Simulation summary

Q: What does r²SCAN+rVV10//rev-vdW-DF2 give for CH adsorbed on Al-terminated θ-CuAl2(001) precovered with 5.5 N per nm² (1.46 nm² cell) (remark: the same calculation in rev-vdW-DF2 missed its lab check on clean surfaces; the surface itself rearranges)?
A: The formation energy (against CH4(g) and H2(g)) is 0.73 eV and the change in adsorption energy from the clean surface (positive if weaker) is -0.07 eV.